Calculated properties

[r2SCAN] CdIn2GeAs4 [I-42m], (100) surface plane, 15.1 Å film: mean distance to the nearest neighbour = 2.523 Å, distance between the film's outermost nuclei = 16.02 Å, shortest distance between two atoms = 2.394 Å
[r2SCAN] VWMo2Si8 [Cmm2], (010) surface plane, 3.9 Å film: mean distance to the nearest neighbour = 2.462 Å, distance between the film's outermost nuclei = 2.440 Å, shortest distance between two atoms = 2.402 Å
[r2SCAN] CsHgBiF6 [P312], (11-20) surface plane, 6.2 Å film: mean distance to the nearest neighbour = 2.163 Å, distance between the film's outermost nuclei = 4.919 Å, shortest distance between two atoms = 1.985 Å
[r2SCAN] Ta4Rh5In [P4/mmm], (110) surface plane, 8.1 Å film: mean distance to the nearest neighbour = 2.663 Å, distance between the film's outermost nuclei = 7.080 Å, shortest distance between two atoms = 2.586 Å
[r2SCAN] MgSc5Ir4 [P4/mmm], (101) surface plane, 12.3 Å film: mean distance to the nearest neighbour = 2.713 Å, distance between the film's outermost nuclei = 11.52 Å, shortest distance between two atoms = 2.529 Å
[r2SCAN] Ag2TeS [Cmc21], (100) surface plane, 8.9 Å film: mean distance to the nearest neighbour = 2.489 Å, distance between the film's outermost nuclei = 7.551 Å, shortest distance between two atoms = 2.404 Å
[r2SCAN] Sc3Ru3BP2 [P-62m], (10-10) surface plane, 16.9 Å film: mean distance to the nearest neighbour = 2.441 Å, distance between the film's outermost nuclei = 15.60 Å, shortest distance between two atoms = 2.273 Å
[PBEsol] Ti6CoCu5 [C2/m], (001) surface, 12.6 Å film: mean distance to the nearest neighbour = 2.493 Å, distance between the film's outermost nuclei = 10.53 Å, shortest distance between two atoms = 2.364 Å
[r2SCAN] AgInBi [Immm], (100) surface, 4.2 Å film: mean distance to the nearest neighbour = 2.867 Å, distance between the film's outermost nuclei = 4.644 Å, shortest distance between two atoms = 2.789 Å
[r2SCAN] ScPt2Si2 [P4/nmm], (100) surface plane, 5.8 Å film: mean distance to the nearest neighbour = 2.472 Å, distance between the film's outermost nuclei = 4.468 Å, shortest distance between two atoms = 2.341 Å
[r2SCAN] CaRuRhC2 [I-4m2], (100) surface plane, 11.1 Å film: mean distance to the nearest neighbour = 2.144 Å, distance between the film's outermost nuclei = 10.74 Å, shortest distance between two atoms = 1.848 Å
[r2SCAN] ZrGa2Al3 [C2/c], (001) surface plane, 11.7 Å film: mean distance to the nearest neighbour = 2.648 Å, distance between the film's outermost nuclei = 10.21 Å, shortest distance between two atoms = 2.542 Å
[r2SCAN] LaIrGe [P63/mmc], (11-20) surface, 4.3 Å film: mean distance to the nearest neighbour = 2.593 Å, distance between the film's outermost nuclei = 3.085 Å, shortest distance between two atoms = 2.403 Å
[PBEsol] PrCrO4 [I41/amd], (110) surface plane, 7.7 Å film: mean distance to the nearest neighbour = 1.801 Å, distance between the film's outermost nuclei = 7.005 Å, shortest distance between two atoms = 1.669 Å
[r2SCAN] YCuSb2 [P4/nmm], (100) surface plane, 4.3 Å film: mean distance to the nearest neighbour = 2.735 Å, distance between the film's outermost nuclei = 3.856 Å, shortest distance between two atoms = 2.613 Å
[r2SCAN] Ti3VO8 [Immm], (001) surface plane, 9.7 Å film: mean distance to the nearest neighbour = 1.865 Å, distance between the film's outermost nuclei = 8.941 Å, shortest distance between two atoms = 1.697 Å
[r2SCAN+D3(BJ)] V2Se [P4/nmm], ultrathin sheet, 3 layers: mean distance to the nearest neighbour = 2.536 Å, height between the outermost atoms = 25.61 Å, mean spacing of the layers = 9.493 Å
[HSE06] Bi2S3 [R-3c], (0001) surface plane, 12.4 Å film: mean distance to the nearest neighbour = 2.657 Å, distance between the film's outermost nuclei = 10.86 Å, shortest distance between two atoms = 2.541 Å
[PBEsol] MgTe, (010)-oriented slab, about 14 Å thick, with Se for the outermost Te: mean distance to the nearest neighbour = 2.672 Å, height between the outermost atoms = 11.10 Å, distance from a replaced site to the nearest atom of the rest of the film = 2.543 Å
[r2SCAN] SrIrSi [P4/nmm], (100) surface plane, 6.1 Å film: mean distance to the nearest neighbour = 2.565 Å, distance between the film's outermost nuclei = 4.914 Å, shortest distance between two atoms = 2.300 Å
[PBEsol] Sr5Sn2, (001)-oriented slab, about 8 Å thick, with Al for the outermost Sn: mean distance to the nearest neighbour = 3.261 Å, height between the outermost atoms = 6.939 Å, distance from a replaced site to the nearest atom of the rest of the film = 3.129 Å
[r2SCAN] antifluorite Mg2C, (110) surface plane, 7.7 Å film: mean distance to the nearest neighbour = 2.269 Å, distance between the film's outermost nuclei = 5.774 Å, shortest distance between two atoms = 2.224 Å
[r2SCAN] KRhSe2 [R-3m], (11-20) surface plane, 5.8 Å film: mean distance to the nearest neighbour = 2.658 Å, distance between the film's outermost nuclei = 4.980 Å, shortest distance between two atoms = 2.412 Å
[HSE06] K2CdSnS4 [C2], (100) surface plane, 17.7 Å film: mean distance to the nearest neighbour = 2.603 Å, distance between the film's outermost nuclei = 16.75 Å, shortest distance between two atoms = 2.316 Å
[PBEsol] ZrTiMo2C4 [C2/m], (010) surface, 6.2 Å film: mean distance to the nearest neighbour = 2.052 Å, distance between the film's outermost nuclei = 4.694 Å, shortest distance between two atoms = 1.966 Å
[r2SCAN] Y4ScAg5 [P4/mmm], (110) surface plane, 9.9 Å film: mean distance to the nearest neighbour = 2.957 Å, distance between the film's outermost nuclei = 7.749 Å, shortest distance between two atoms = 2.817 Å
[r2SCAN+D3(BJ)] GeBiTe3 [P-31m], ultrathin sheet, 1 layer: mean distance to the nearest neighbour = 2.667 Å, height between the outermost atoms = 4.032 Å, lattice constant a = 7.343 Å
[r2SCAN] RbWCl6 [R-3m], (11-20) surface plane, 14.2 Å film: mean distance to the nearest neighbour = 2.468 Å, distance between the film's outermost nuclei = 12.92 Å, shortest distance between two atoms = 2.314 Å
[HSE06] BaMgPF [P4/nmm], (101) surface plane, 7.8 Å film: mean distance to the nearest neighbour = 2.559 Å, distance between the film's outermost nuclei = 6.870 Å, shortest distance between two atoms = 2.464 Å
[r2SCAN] RuIr3 [P4/mmm], (110) surface, 3.8 Å film: mean distance to the nearest neighbour = 2.550 Å, distance between the film's outermost nuclei = 1.780 Å, shortest distance between two atoms = 2.530 Å
[r2SCAN] Rb3O4F [I4/mmm], (100) surface plane, 8.1 Å film: mean distance to the nearest neighbour = 2.008 Å, distance between the film's outermost nuclei = 6.281 Å, shortest distance between two atoms = 1.307 Å
[PBEsol] BaRhIn2, (001) film, about 8 Å thick, with Al for the outermost In: mean distance to the nearest neighbour = 2.639 Å, height between the outermost atoms = 6.155 Å, distance from a replaced site to the nearest atom of the rest of the film = 2.463 Å